We ran DFT-r2SCAN on ScFe2In (Pmma) and found that its elastic constant (C11) is 185 GPa, its elastic constant (C12) is 76.0 GPa, its elastic constant (C13) is 35.1 GPa, its elastic constant (C22) is 162 GPa, its elastic constant (C23) is 66.1 GPa and its elastic constant (C33) is 161 GPa.
We ran DFT-r2SCAN on Hf2TiAgC (P4/mmm) and found that its states at the Fermi level per eV per atom of its element (Hf 5d) is 0.48, its states at the Fermi level per eV per atom of its element (Ti 3d) is 0.76, its states at the Fermi level per eV per atom of its element (Ag 4d) is 0.12 and its states at the Fermi level per eV per atom of its element (C 2p) is 0.060.
We ran DFT-r2SCAN on FeV3S6 (P6322) and found that its largest spin moment within a sphere is 3.15 μB.
We ran DFT-r2SCAN on YScPtGa (Amm2) and found that its reflectance (450 nm) is 42 %, its reflectance (550 nm) is 55 %, its reflectance (633 nm) is 58 % and its reflectance (650 nm) is 58 %.